DFT results

| Compound | Case | Functional | Remark | ΔE$_{ads}$ for the molecularly adsorbed state (negative = stable) [eV] |
|---|---|---|---|---|
| clean TiN(100) | trimethylindium adsorbed on a full inhibitor layer of aniline (bound by aniline → C6H6N* + ½ H2; 4.5 per nm²), less one molecule per cell,, 1.78 nm² cell | rev-vdW-DF2//r²SCAN+rVV10 | not checked against measurements | -0.81 |
| hydroxylated ($\bar{1}$11) surface of monoclinic HfO$_{2}$ with terminal and bridging OH coverages of 2.3 and 2.3 nm⁻², respectively | MoO2Cl2 adsorbed on a full inhibitor layer of butanethiol (bound by BuSH + OH* → C4H9S* + H2O; 3.8 per nm²), 1.31 nm² cell | HSE06-D3(BJ)//r²SCAN+rVV10 | not checked against measurements | -1.46 |
| bare W(110) | NH3 adsorbed on a full inhibitor layer of butanethiol (bound by BuSH → C4H9S* + ½ H2; 6.1 per nm²), 1.48 nm² cell | RPBE//r²SCAN+rVV10 | r2SCAN+rVV10 missed its lab check on layers' densities and losses; includes a rearrangement of the surface | 0.94 |